Calculated properties

TaW (Cmmm) | r2SCAN meta-GGA | net spin moment 0.00 μB/atom
tetragonal Mn₂RuAg (P4/mmm, #123) | r2SCAN meta-GGA | largest atomic magnetic moment 3.82 μ_B | μ_0M_s 0.00 T | spin polarization ratio at the Fermi energy (absolute value) 0.00 % | FM stabilisation energy against the most favourable competing order -164 meV per magnetic atom
MnAlB (Cmcm) | r2SCAN meta-GGA | formation energy from the elements -0.30 eV/atom
orthorhombic BaSc₂Se₄ (Pnma, #62) | HSEsol | cell volume per atom 25.1 Å³ per atom
hexagonal Ba₃Ca₄H₁₂Cl₂ (P6̄, #174) | r2SCAN meta-GGA | formation energy from the elements -0.94 eV/atom
hexagonal VW₂C₃ (P6₃/mmc, #194) | r2SCAN meta-GGA | formation energy from the elements -0.24 eV/atom
CsCl-type LaTl (Pm3̄m, #221) | r2SCAN+rVV10 | shear elastic modulus 18 GPa | Young's modulus E 49 GPa
monoclinic lithium metagermanate (Li₂GeO₃) (C2/m, #12) | r2SCANh | theoretical band gap E_g 6.38 eV; vs expt.: Li2GeO3 (phase not stated): optical gap = 6.0 eV (approximate value, photoluminescence)